Calculated properties

CuAu-I ordered InGaAs2 (space group P-4m2, #115), interstitial Ca (Ca_i) diffusion, an ordered alloy, path: the lowest for long-range travel within one plane, charge +2 by r2SCAN (remark: a rival form or path lies close; not checked against measurements) -> ΔVm (> 0 if the migration barrier rises under compression) 6.8 Å³, ∂Em/∂ε_biax in the (001) plane, tensile strain positive -34 meV/%, minimum strain derivative of the migration barrier over orientations, for tensile strain under uniaxial stress along [100] of the tetragonal cell -61 meV/%, (∂Em/∂ε)_max over orientations, uniaxial stress along [100] in the tetragonal setting, tension positive 28 meV/%
zincblende InP (space group F-43m, #216), interstitial Zr (Zr_i) diffusion, path: the lowest for long-range travel, charge +4 by HSE06 (remark: the same calculation in r2SCAN missed its lab check) -> ΔVm (> 0 if the migration barrier rises under compression) 2.0 Å³, ∂Em/∂ε_biax in the (001) plane, tensile strain positive -8 meV/%, min. dE_m/dε over orientations (uniaxial stress ∥ [110], tensile ε > 0) -32 meV/%, (∂Em/∂ε)_max over orientations, uniaxial stress along [110], tension positive 24 meV/%
zircon-type ZrSiO4, interstitial Cl (Cl_i) diffusion, path: the lowest for long-range travel along one line, charge +1 by HSE06 (remark: a rival form or path lies close; not checked against measurements) -> ΔVm (> 0 if the migration barrier rises under compression) 3.7 Å³, ∂Em/∂ε_biax in the (001) plane, tensile strain positive -125 meV/%, min. dE_m/dε over orientations (uniaxial stress ∥ [100], tensile ε > 0) -189 meV/%, (∂Em/∂ε)_max over orientations, uniaxial stress along [100], tension positive 69 meV/%
rhombohedral LaAlO3 (space group R-3c, #167), interstitial Ge (Ge_i) diffusion, path: the lowest for long-range travel along one line, charge +4 by PBEsol (remark: rough, as the host's stress is far from linear; a rival form or path lies close; not checked against measurements) -> ΔVm (> 0 if the migration barrier rises under compression) 3.9 Å³, ∂Em/∂ε_biax in the (001) plane, tensile strain positive -65 meV/%, min. dE_m/dε over orientations (uniaxial stress ∥ [100], tensile ε > 0) -128 meV/%, (∂Em/∂ε)_max over orientations, uniaxial stress along [100], tension positive 149 meV/%
alpha-quartz GeO2, interstitial Zn (Zn_i) diffusion, path: the lowest for long-range travel along one line, charge +2 by PBEsol (remark: a rival form or path lies close; not checked against measurements) -> ΔVm (> 0 if the migration barrier rises under compression) -1.5 Å³, ∂Em/∂ε_biax in the (001) plane, tensile strain positive -3 meV/%, min. dE_m/dε over orientations (uniaxial stress ∥ [100], tensile ε > 0) -15 meV/%, (∂Em/∂ε)_max over orientations, uniaxial stress along [100], tension positive 26 meV/%
Nb (space group Im-3m), Ru migration by the vacancy mechanism, path: the lowest for long-range travel, on Nb's site, paired with a vacancy of Nb by PBEsol (remark: a loosely converged saddle; an unconfirmed saddle; this method missed its lab check) -> ΔVm (> 0 if the migration barrier rises under compression) 0.8 Å³
Ni (space group Fm-3m), Cr migration by the vacancy mechanism, path: the lowest for long-range travel, on Ni's site, paired with a vacancy of Ni by PBEsol (remark: a rival form or path lies close; the same calculation in RPBE missed its lab check) -> ΔVm (> 0 if the migration barrier rises under compression) 1.6 Å³, biaxial strain sensitivity of the activation energy for migration, (111) plane, tension positive, signed minimum over orientations -35 meV/%, rate of change of the diffusion barrier with equibiaxial tensile strain in the (111) plane, highest value over orientations -31 meV/%, min. dE_m/dε over orientations (uniaxial stress ∥ [100], tensile ε > 0) -87 meV/%, (∂Em/∂ε)_max over orientations, uniaxial stress along [100], tension positive 35 meV/%
cubic Sc2O3 (space group Ia-3), Mn migration by the interstitial mechanism, path: the lowest for long-range travel, charge +3 by PBEsol (remark: a rival form or path lies close; not checked against measurements) -> ΔVm (> 0 if the migration barrier rises under compression) 4.8 Å³